Calculated properties

According to RPBE//r²SCAN+rVV10, the reaction Zr* + 4 F* + 4 CH4(g) → Zr(CH3)4(g) + 4 HF(g) at the added Zr atom (originally bonded to 6 F) on β-ZrF4(100) with one extra ZrF4 unit (1.54 nm² cell) (remark: r2SCAN+rVV10 missed its lab check on which materials etch) has a net reaction energy per atom removed of 9.57 eV.